[LDA] ThOI2 in R3m, sheet, 1 layer: ionisation energy = 6.0 eV
[optB86b-vdW] WMoS2Se2 in P2/m, sheet, 3 layers (remark: doubtful): ionisation energy = 5.6 eV
[vdW-DF-C09] Bi2PoSe2 in R3m, sheet, 2 layers (remark: doubtful): ionisation energy = 6.1 eV
[PBEsol] hexagonal diamond Si, (10-11) slab, H-terminated 4.4 Å slab: ionisation energy = 5.1 eV
[HSE06] orthorhombic Ag3BrI2 in Imm2, (010) slab, 6.7 Å thick film (remark: doubtful): ionisation energy = 6.4 eV
[PBEsol] orthorhombic Ag2CrGaF8 in Cmmm, (010) slab, 11.4 Å thick film: ionisation energy = 6.0 eV
[PBEsol] ullmannite-type IrSbSe in P213, (001) surface, 12.4 Å film: ionisation energy = 4.9 eV
[EV93] RhTeBr in P21/m, sheet, 4 layers: ionisation energy = 5.4 eV
[LDA] monoclinic Sb2SeTe2 in P2_1/m, sheet, 2L: ionisation energy = 5.1 eV
[r2SCAN+D3(BJ)] orthorhombic ordered Mg0.75Zn0.25O in Imm2, (100) slab, 8.7 Å thick film: ionisation energy = 5.3 eV
[PBEsol] orthorhombic IrIn2BiO8 in Cmmm, (010) slab, 3.5 Å thick film (remark: not the ground state): ionisation energy = 5.7 eV
[rVV10] monoclinic Mo3S2SeTe3 in Cm, sheet, layer number N = 1 (remark: doubtful): ionisation energy = 5.5 eV
[PBEsol] Al2BP3, (100) film, ≈7-Å-thick layer with the outermost P substituted by Sb, indices in the ordered crystal's lattice basis: ionisation energy = 4.9 eV
[r2SCAN+SOC] tetragonal Cs2CaF4 in I4/mmm, (001) slab, 14.7 Å thick film: ionisation energy = 6.3 eV
[r2SCAN+D3(BJ)+SOC] rhombohedral AcFBrI in R3m, sheet, 3L (remark: doubtful): ionisation energy = 6.4 eV
[HSE06] RaTe, (110) film, about 13 Å thick, with barium in place of the outermost radium: ionisation energy = 4.3 eV